Simulation summary

In1 P1 [P4/nmm] | rVV10 (remark: doubtful) | average DOS within approximately ±0.2 eV of the Fermi level: 0.358 states/eV per atom | average Fermi velocity: 3.481 10⁵ m/s
V3RuN [Pm-3m] | DFT-r2SCAN | average DOS within approximately ±0.2 eV of the Fermi level: 0.827 states/eV per atom
Ga5 Hf1 Sc2 [I4mm] | vdW-DF3-opt1 | average DOS within approximately ±0.2 eV of the Fermi level: 0.485 states/eV per atom
Cu3 Ir3 V2 [P-6m2] | DFT-r2SCAN | average DOS within approximately ±0.2 eV of the Fermi level: 0.617 states/eV per atom
Al1 As1 B1 Sb1 [R3m], pressure: 4 GPa | DFT-r2SCAN | average DOS within approximately ±0.2 eV of the Fermi level: 0.275 states/eV per atom | average Fermi velocity: 10.40 10⁵ m/s
Pt1 Ta1 [Cmcm] | DFT (LDA) | average DOS within approximately ±0.2 eV of the Fermi level: 0.898 states/eV per atom | average Fermi velocity: 3.686 10⁵ m/s
Bi2 Ca1 Zr1 [R-3m], -1.2% uniaxial strain parallel to [1-100] | r²SCAN-L | average DOS within approximately ±0.2 eV of the Fermi level: 0.244 states/eV per atom | average Fermi velocity: 5.199 10⁵ m/s
Ca2 Ru1 [Fm-3m] | SCAN | average DOS within approximately ±0.2 eV of the Fermi level: 0.758 states/eV per atom | average Fermi velocity: 2.107 10⁵ m/s
LaZnGa3 [I-4m2] | BEEF-vdW | average DOS within approximately ±0.2 eV of the Fermi level: 0.293 states/eV per atom
Ti3Co2Ag3 [P-62m] | r²SCAN+rVV10 | average DOS within approximately ±0.2 eV of the Fermi level: 0.531 states/eV per atom
Al4 As1 S3 [I4/mmm], +3.6% uniaxial strain parallel to [001] | r²SCAN+rVV10 | average DOS within approximately ±0.2 eV of the Fermi level: 0.304 states/eV per atom | ΔE vs. the undeformed cell: 7.161 meV/atom | σ (uniaxial, tension positive): 3.460 GPa
Au2CuAl [Cmmm], on the lattice of Pd2CuAl | r²SCAN-L | average DOS within approximately ±0.2 eV of the Fermi level: 0.248 states/eV per atom | average Fermi velocity: 11.10 10⁵ m/s